Computed values

DFT-PBEsol gives Al2Nb (P6/mmm) a lowest optical phonon at the zone centre (negative if imaginary) of 106.5 cm⁻¹.
SevenNet-l3i5 (machine-learned potential) predicts that Co3NiGeSi3 (Pm) (remark: doubtful: it relaxed to a cell whose proportions differ from the given one's by over 8%) has a lowest optical phonon at the zone centre (negative if imaginary) of 131.5 cm⁻¹.
SevenNet-l3i5 (machine-learned potential) predicts that GeMn2SiV2 (P4mm, tetragonal) (remark: not the ground state) has a lowest optical phonon at the zone centre (negative if imaginary) of 112.6 cm⁻¹.
PET-OMat-S (machine-learned potential) predicts that Sc3BSn (Pm-3m) (+2% uniaxial strain along [111]) has a lowest optical phonon at the zone centre (negative if imaginary) of 118.3 cm⁻¹.